With r2SCAN+rVV10, we obtain for a surface Ir atom (bonded to O and 9 Ir, and to Sn of the adsorbate; 1.2 Å below the adsorbate-free surface's top heavy atom; one of 3 alike) beside reacted SnCl4 (split into ClSn (on Ir) and 3 × Cl (on Ir)) on O-covered Ir(111) (0.25 ML, fcc sites, 2×2) (adsorbed at a surface density of 0.98 × 10¹⁴ per cm²) (remark: other products may be lower) a r(Ir-O) of 2.07 Å, a smallest bonded Ir–Ir distance of 2.68 Å, a longest Ir–Ir bond of 2.81 Å and an interatomic distance of the Ir-Sn bond (substrate to adsorbate) of 2.72 Å.

Calculations on the reaction Mo(acac)3* → Mo(CH3C(O)CC(CH3)O)(acac)2* + H* on Mo(110) precovered with 1.1 acac per nm² (1.75 nm² cell, acac: acetylacetonate) with harmonic transition-state theory on rev-vdW-DF2 (remark: this method missed its lab check on clean surfaces' barriers; the layer rearranges into a higher form than its reference, and a lower one may exist; the search may have missed a lower arrangement of the layer; may be too fast, as any rise to the separated fragments isn't counted) yield a log10(k_f/s⁻¹) at 200 °C of 10.8, a log10(k_f/s⁻¹) at 300 °C of 11.3, a log10(k_f/s⁻¹) at 400 °C of 11.7 and a log10 of the probability of reaction per impinging gas molecule at 300 °C, provided the layer does not block it of 0.0.

Calculations on an Ir atom inserted into amorphous CaMgSi2O6 (q = +1, average of the lowest-energy sites of the cells) with DFT (r2SCAN) (remark: this method missed its lab check; a learned potential made the glass) yield a minimum interatomic distance to Ir of 2.08 Å.

With harmonic transition-state theory on rev-vdW-DF2, we obtain for the reaction Rh(MeCp)(chd)* → Rh(chd)* + (MeCp)* on Rh(111) precovered with 10.2 H per nm² (1.57 nm² cell, chd: 1,3-cyclohexadiene) (remark: this method missed its lab check on clean surfaces' barriers; the path may rise further; only an estimate, as no saddle converged; may be too fast, as any rise to the separated fragments isn't counted) a log10(k_f/s⁻¹) at 200 °C of 6.6, a log10(k_f/s⁻¹) at 300 °C of 7.4 and a log10(k_f/s⁻¹) at 400 °C of 8.1.

Calculations on a rearranged bare (0001)-oriented beta-Si3N4 surface that has adsorbed 2.7 × 10¹⁴ HF molecules/cm² (1.50 nm² surface cell) with r2SCAN+rVV10 (remark: a rebuilt layer, which a real surface needn't reach) yield a mean net atomic charge (Bader) before modification, surface N that gains 1 added H neighbors of -2.25 e, a q_N from Bader analysis, averaged over surface N with 1 bonded added H, after modification of -1.98 e, a mean N–Si back-bond length before modification, for back bonds that stay intact, surface N bonded to 1 of the added H of 1.653 Å and a mean d(N–Si) of intact back bonds, post-modification, surface N with 1 added H of 1.748 Å.

Calculations on N2 adsorbed on bare GaAs(110) (coverage 0.74 per nm², intact) with rev-vdW-DF2//r2SCAN+rVV10 (remark: the same calculation in r2SCAN+rVV10 missed its lab check) yield an E_slab+ads − E_slab − E_ads,free of -0.13 eV.

Calculations on an N atom (in a molecule with no bond to the surface; bonded to H, C and N; donating an H bond to O) of intact adsorbed 1,2,4-triazole on α-Al2O3 (0001) (hydroxylated, bridging OH: 15.3 nm⁻²) (adsorbed at a surface density of 0.73 × 10¹⁴ per cm²) with HSE06 ΔSCF on r2SCAN+rVV10 geometries (remark: not checked against measurements) yield a core-level N 1s binding-energy shift (relative to N bonded to H, C and N in gaseous triazole) of -2.18 eV.

With HSE06 on r2SCAN geometries, we obtain for an In atom (bonded to 6 O; 3.99 Å from the defect) at an O vacancy holding one H (charge -1; as H on metal; the missing O was bonded to 3 In and 1 Zn; nearest metals In at 1.6 Å, In at 2.0 Å, Zn at 2.3 Å, In at 2.7 Å and In at 3.6 Å) in amorphous ternary oxide containing indium and zinc in a mole ratio of 1 to 3 (remark: such values missed their lab check, which had only other elements; a learned potential made the glass; it may ionize in a larger cell; metals trap two of the electrons, and in HSE06 such forms are almost never as stable as charge +1) a quadrupole coupling constant C_Q of ¹¹⁵In of -206 MHz.

Calculations on the reaction 18/5 CuAl(s) + Al(C2H5)3(g) → 2/5 Cu9Al4(s) + 3/4 Al4C3(s) + 15/4 CH4(g) with optB88-vdW//rev-vdW-DF2 (remark: this method missed its lab check, putting depositions too far uphill) yield an electronic reaction energy ΔE_r of -2.78 eV, a thermodynamic driving force as ΔG of reaction at 200 °C, each gas at 1 bar of -4.30 eV, a thermodynamic driving force as ΔG of reaction at 300 °C, each gas at 1 bar of -4.57 eV and a thermodynamic driving force as ΔG of reaction at 400 °C, each gas at 1 bar of -4.83 eV.

With hybrid DFT (HSE06), we obtain for O interstitial near the amorphous Al2O3/amorphous InGa3Zn2O8 interface (1.9 Å into the amorphous InGa3Zn2O8 from interface 1, bonded to 2 Ga + 1 Zn at charge +1, bonded to 1 Ga + 1 In + 1 Zn at charge -2) (remark: one site in one model; the defect moves or rebonds away from this site) an integrated spin density in charge state +1 of 1 μ_B, a distance from the O atom to its nearest bonded neighbor, Ga, in the +1 charge state of 1.849 Å, a net atomic charge on the O atom from IAO population analysis, charge state +1 of -0.91 e and a Hirshfeld spin on the main spin-bearing atom, O, q = +1 of 0.50 μ_B.

With binary-encounter-Bethe (BEB) theory on G0W0 levels//ωB97X-D3(BJ), we obtain for gaseous SiH(NH2)2 (name: diamidohydridosilicon) (remark: not checked against measurements) an electron-impact ionisation rate coefficient for Maxwellian electrons at kT = 2 eV of 5.7e-16 m³/s, an electron-impact ionisation rate coefficient for Maxwellian electrons at kT = 3 eV of 3.3e-15 m³/s, an electron-impact ionisation rate coefficient for Maxwellian electrons at kT = 5 eV of 1.7e-14 m³/s and an electron-impact ionisation rate coefficient for Maxwellian electrons at kT = 10 eV of 7.6e-14 m³/s.

Calculations on adsorbed SiI2CH3 splitting into adsorbed CH3 and SiI2 on the C54-TiSi2(131) slab (Si/Ti-terminated, axes a < b < c) with RPBE//rev-vdW-DF2 (remark: only an estimate, as no saddle converged) yield an activation energy from the adsorbed reactant of 1.38 eV.

With PBEsol ΔSCF on r2SCAN geometries, we obtain for Cl at the O position neighboring an O vacancy in monoclinic ZrO2 [P21/c] (charge +1, on the O site with 3 Zr at 2.05 to 2.16 Å, atom: Zr with 5 O at 2.06 to 2.24 Å and 1 Cl at 2.53 Å, 2.1 Å from the defect) (remark: such values missed their lab check, which had only other elements) a Zr 3d core-level shift relative to the perfect crystal of -0.51 eV.

With ωB97M-V/SMD//B3LYP-D4, we obtain for the first transition state in the aqueous cleavage of the Si-N bond of Si(NHSiH3)(NH2)2-NHSiH3 (a cluster model of silicon nitride) by F⁻ with NH4⁺ (3 further explicit waters, etchant at 1 mol/L, its parts already together, associative path; at this point: Si-F forms) a Si–N(leaving group) Wiberg bond index of 0.75, an IAO charge on the central Si atom of 1.72 e, an IAO atomic charge on the departing N atom of -1.18 e and a Wiberg bond order of the Si–F bond being formed of 0.20.

With PBEsol on rescaled r2SCAN geometries, we obtain for a free-standing 1.19 nm thick (111) film of Ag [Fm-3m] (5 atomic layers, with 6.9 N atoms/nm² adsorbed in an ordered layer on the top face) (remark: functionals differ widely on its moments) a highest atom-resolved magnetic moment of 0.00 μ_B.

With DFT (r2SCAN), we obtain for the 42 Zn atoms in amorphous oxide with a metal composition of In:Ga:Zn = 1:3:6 (defect-free, melt-quenched sample 6) (remark: such values missed their lab check; a learned potential made the glass) a mean absolute ⁶⁷Zn NQCC (C_Q) over all Zn nuclei of 21.6 MHz, a mean absolute ⁶⁷Zn quadrupolar coupling constant C_Q over the 37 sites coordinated by 4 O atoms of 21.9 MHz and a mean absolute ⁶⁷Zn quadrupolar coupling constant C_Q over the 4 sites coordinated by 5 O atoms of 19.9 MHz.

Calculations on Al at the Zr position neighboring C at the O position in HfZrO4 [Pc] (polar orthorhombic phase, Hf and Zr in alternate (001) planes, charge 0, spin 1/2, on the O site with 1 Hf and 2 Zr at a mean 2.11 Å, about C1 symmetry, nucleus: O with 2 Hf at 2.03 to 2.14 Å and 1 Zr at 2.09 Å, 2.73 Å from the atom with the most spin) with DD-PBE0 on HSE06 geometries yield an isotropic ¹⁷O hyperfine constant A_iso of -10.2 MHz, a uniaxial hyperfine constant b of the oxygen-17 nucleus (A∥ = a + 2b) of -4.15 MHz, a C_Q(¹⁷O) of 1.42 MHz and a spin-up minus spin-down electron count in the atom's Voronoi cell of 0.028 electrons.

With LAK on r2SCAN geometries, we obtain for a Ga atom (with a share of the trapped electrons; neighbours O at 1.96, 2.00, 2.03 and 2.22 Å; nearest metal Ga at 2.48 Å; 1.63 Å from the defect) at an O vacancy holding one H (charge -1; as H on metal; the missing O was bonded to 1 In, 2 Ga and 1 Zn; nearest metals Ga at 1.6 Å, Ga at 1.6 Å, Zn at 2.1 Å, In at 2.1 Å and In at 3.7 Å) in amorphous oxide with a metal composition of In:Ga:Zn = 2:1:1 (remark: such values missed their lab check; a learned potential made the glass; it may ionize in a larger cell; metals trap two of the electrons, and in HSE06 such forms are almost never as stable as charge +1) a ⁷¹Ga quadrupolar coupling constant C_Q of 18.8 MHz and a quadrupole asymmetry parameter η of 0.61.

With r2SCAN on r2SCAN+rVV10 geometries, we obtain for a Si atom (bonded to H and 3 Cl) of intact adsorbed SiHCl3 on bare (101) surface of anatase TiO2 (adsorbed at a surface density of 0.86 × 10¹⁴ per cm²) (remark: at best metastable, as a reacted form is lower) a ground-state Bader charge of Si of 2.81 e, a net Bader charge of the core-ionized silicon atom, core-hole charge included of 2.16 e and an extra electrons in the adsorbate's Bader volumes with the core hole relative to the ground state (overestimate of charge transfer) of 0.10.

Calculations on BP (space group F-43m) doped with Mg to 2.7×10²¹ cm⁻³ (6.25% substitution of B) (neutral dopants on a regular lattice, r2SCAN cell of the dopant-free crystal, SOC off) with TASK on r2SCAN geometries (remark: not checked against measurements) yield a penetration of the Fermi level into the valence band of the impurity-free host with as many holes in a uniform negative background of 0.622 eV.

Calculations on B at the Si position neighboring F at the O position in hafnon (HfSiO4) (charge 0, atom: B with 3 O at 1.39 to 1.40 Å, part of the defect) with DFT (r2SCAN) yield a ground-state Bader charge of B of 2.37 e.

Calculations on 2D TaOFCl (NbOI2 prototype), F top / Cl bottom (relaxed from a polar initial structure) with DFT (r2SCAN) (remark: the same calculation in r2SCAN+rVV10 missed its lab check; it has no polar well) yield a metal off-centering along the M–O chain direction of 0.000 Å.

Calculations on aqueous [Pt(C3H4N2)(OH)4(H2O)] (octahedral, singlet, ligand bound by 1 ring N, protonated at ring N; ligand, in any protonation state: imidazole) with ωB97M-V/SMD//B3LYP-D4 with no outer waters yield a Pt–N(ring) Wiberg bond index of 0.40, a minimum platinum–hydroxide Wiberg bond index of 0.46, a highest Wiberg bond index (WBI) between Pt and a hydroxide ligand of 0.61 and a Wiberg index of the platinum–water bond of 0.27.

Calculations on P at the O position in rutile GeO2 [P42/mnm] (μ_i = μ_i(pure element) for every species) with hybrid DFT (HSE06) (remark: not checked against measurements) yield a defect formation energy at the valence band maximum (q = -1) of 11.19 eV.

Calculations on H_i near the interfaces of ZrO2 with a SiO2 interlayer on Si(001) (0.4 Å into amorphous ZrO2 from interface 2, the first SiO2/ZrO2 interface, bonded to 1 O at charge +1 and to 2 Zr at charge -1) with hybrid DFT (HSE06) (remark: one site in one model) yield an integrated spin density in charge state +1 of 0.00 μ_B, a distance from the H atom to its nearest bonded neighbor, O, in the +1 charge state of 0.974 Å and a net atomic charge on the H atom from IAO population analysis, charge state +1 of 0.39 e.

Calculations on the reaction AlH(CH3)2* + Ti(CH3)Cl3* → AlH(CH3)2Cl* + Ti(CH3)Cl2* on Al-terminated Al3Ti(110) with optB88-vdW//rev-vdW-DF2 (remark: the same calculation in rev-vdW-DF2 missed its lab check) yield an activation barrier with respect to the separately adsorbed reactants of 0.46 eV.

Calculations on an ordered monolayer of the alkyne C10H18 (R-C≡CH → RCC* + ½ H2, R = octyl) on bare Ni(111) substrate (areal density 4.81 nm⁻², 1-molecule supercell) with BEEF-vdW on rev-vdW-DF2 geometries (remark: this kind of calculation missed its lab check; such changes were mostly too negative) yield a work function shift ΔΦ on coating of -1.31 eV.

With B3LYP-D4/C-PCM, we obtain for the second intermediate in the aqueous cleavage of the Mo-O bond of MoO2(OH)-OMoO2OH (a cluster model of MoO3) by oxalic acid (3 further explicit waters, etchant at 1 mol/L, a path on which the metal first binds the new group; at this point: with the bond whole and a new group other than water on the metal) a d(Mo–O) for the bond to the leaving group of 1.911 Å.

With PBEsol on r2SCAN geometries, we obtain for Sb at the Mo position in Mo2C [Pbcn] (remark: not checked against measurements) a heat of solution of antimony (references: bulk Sb and bulk Mo) of 3.92 eV.

With DFT (LDA), we obtain for magnesium and niobium co-doped Hf0.5Zr0.5O2, antipolar orthorhombic phase (Pbca), at 6.25% and 12.5% of cation sites, respectively (stress-free, Hf13Zr13Nb4Mg2O64 SQS supercell, one configuration) (remark: not checked against measurements) a relative energy with respect to the ferroelectric Pca2_1 phase of -11.7 meV per formula unit.

With HSE06 ΔSCF on r2SCAN+rVV10 geometries, we obtain for a C atom (in C6H15O3Si; bonded to 3 H and C; one of 3 alike) of reacted Si(OEt)4 (split into C6H15FO3Si (with F from the slab, with no bond to the surface) and C2H5O (on Si)) on fluorine-passivated Si(100)-2×1 surface with a single F on every dimer atom (adsorbed at a surface density of 0.85 × 10¹⁴ per cm²) (remark: its lab check passed, but had no case like this; other products may be lower) a C 1s core ionization energy (relative to the vacuum level of the surface with no adsorbate, calibrated using one experimental peak) of 290.27 eV.

Calculations on SiH3 adsorbed on Si-terminated Mo3Si(110) precovered with 3.0 CO per nm² (1.35 nm² cell) with r2SCAN+rVV10//rev-vdW-DF2 (remark: the same calculation in rev-vdW-DF2 missed its lab check on clean surfaces) yield a formation energy with SiH4(g) and H2(g) as reference states of -1.29 eV and an adsorption energy difference from the bare surface (positive if weaker) of 0.02 eV.